(010)-oriented 180° domain boundary in polar orthorhombic ZrO2, space group Pca2_1, with the tetragonal pattern reversed and the polar layers shifted by half a cell, strained across the polar axis by 0% along a and -1.5% along b by r2SCAN+rVV10 -> mean Zr bond length in the bulk-like region of a domain 2.154 Å, mean bond length dav of Zr in the domain-wall layer 2.156 Å, average bond distance around Zr in the transition state of domain-wall migration 2.231 Å
the 180° domain wall on (110) in polar orthorhombic (Pca21) Hf0.5Zr0.5O2, a twin that exchanges a and b, by the operation (b,-a,-c), cations ordered in planes that alternate along c by r2SCAN+rVV10 -> mean Zr bond length in the bulk-like region of a domain 2.160 Å, mean Hf bond length in the bulk-like region of a domain 2.144 Å, mean bond length dav of Zr in the domain-wall layer 2.159 Å, mean bond length dav of Hf in the domain-wall layer 2.167 Å, average bond distance around Hf in the transition state of domain-wall migration 2.202 Å, average bond distance around Zr in the transition state of domain-wall migration 2.225 Å
brookite TiO2:Zr (4 Zr_Ti in 8 f.u.), one quasi-random cell, stress-free, space group P1 by r2SCAN+rVV10 (remark: not checked against measurements; the brookite cell is partly reconstructed; the brookite cell's phonons weren't tested) -> mean Zr–X distance (X = bonded atom) 2.112 Å, effective coordination number of Zr 6.3, mean Ti–X distance (X = bonded atom) 1.947 Å, effective coordination number of Ti 5.5